DFT results

| Crystal | Space group | Case | Method | Remark | Work function [eV] |
|---|---|---|---|---|---|
| BaMgGa3 | - | (100) film, film thickness ~14 Å | HSE06 hybrid DFT | - | 3.4 |
| TiAl8(1 0 0) surface | No. 139 | 8.6 Å thick layer | WC | - | 4.2 |
| Hf4CuGa(1 0 1) surface | No. 124 | 8.1 Å thick layer | r2SCAN+SOC | - | 3.7 |
| Hf3Co2Au3(10-10) surface | No. 189 | 12.0 Å thick layer | HSE06 hybrid DFT | - | 3.8 |
| Fe4CoSi(1 1 0) surface | No. 123 | 7.9 Å thick layer | HSE06 hybrid DFT | - | 4.6 |
| IrB(1 0 0) surface | No. 63 | 8.1 Å thick layer | DFT-LDA | - | 5.1 |
| Sr3MgIn(0 0 1) surface | No. 63 | 11.5 Å thick layer | HSE06 hybrid DFT | - | 2.8 |
| Sc2SiSe | Cmcm | (001) surface, 3.7 Å film | r2SCAN+SOC | - | 3.3 |
| SrMgPd4Sn2(11-20) surface | No. 166 | 9.0 Å thick layer | HSE12s | - | 3.9 |
| Rh3Zn2Al | Cmmm | (010) surface, 18.9 Å film | optB88-vdW | - | 4.8 |
| LaNiAu2(0 0 1) surface | No. 63 | 15.0 Å thick layer | vdW-DF-C09 | - | 4.0 |
| Hf2IrSi2(1 0 0) surface | No. 127 | 6.2 Å thick layer | optPBE-vdW | - | 4.3 |
| ZrNiGe | Pnma | (010) surface, 7.7 Å film | DFT (PBEsol) | - | 4.3 |
| GaBNP | - | zinc atom occupying a gallium lattice site in a sheet, 1/8 substitution | r2SCAN+D3(BJ) | doubtful | 5.6 |
| YAu4(0 0 1) surface | No. 12 | 9.4 Å thick layer | HISS | - | 4.7 |
| MnFe(10-10) surface | No. 164 | 6.3 Å thick layer | DFT (PBEsol) | doubtful | 4.8 |
| ScSbTe(1 0 0) surface | No. 139 | 8.3 Å thick layer | DFT (PBEsol) | doubtful | 4.6 |
| Sb2Te5 | - | neutral vacancy on the antimony sublattice in a sheet, cell size N_atoms = 35 | DFT (PBEsol) | - | 4.3 |
| Pd3CuIn2(1 0 1) surface | No. 123 | 9.2 Å thick layer | rev-vdW-DF2 | - | 4.4 |
| LaRh2Zn5 | Immm | (010) surface, 7.5 Å film | r2SCAN meta-GGA | - | 4.0 |
| Co2Pt4CuAl | Cm | (010) surface, 5.4 Å film | HSE06 hybrid DFT | - | 4.7 |
| La2PtSi2 | C2/m | (010) surface, 4.3 Å film | TM | - | 2.4 |
| EuC2(1 0 0) surface | No. 139 | 9.5 Å thick layer | DFT (PBEsol) | - | 3.5 |
| LaRhBN(0 0 1) surface | No. 129 | 22.4 Å thick layer | r2SCAN+SOC | - | 1.8 |
| ZrTiSiGe(0 1 0) surface | No. 6 | 9.2 Å thick layer | vdW-DF3-opt2 | - | 4.0 |
| Y6C2PS3(0 1 0) surface | No. 12 | 11.3 Å thick layer | HSE12 | - | 2.1 |
| MnCo3Al2(1 0 1) surface | No. 123 | 8.0 Å thick layer | DFT (PBEsol) | - | 4.3 |
| LaYNi4Sn2(11-20) surface | No. 187 | 10.9 Å thick layer | HSE06 hybrid DFT | - | 3.8 |
| Sr2CoOsO6(1 0 0) surface | No. 87 | 11.0 Å thick layer | SOGGA | doubtful | 4.6 |
| Sc2ZrZn(1 1 0) surface | No. 123 | 4.5 Å thick layer | HISS | - | 3.4 |
| FePtNi | - | (100) film, slab thickness of about 8 Å, surface indexed in the ordered cell | r2SCAN meta-GGA | - | 5.0 |
| La9Ga4 | I4/m | (110) surface, 8.6 Å film | optB88-vdW | - | 3.2 |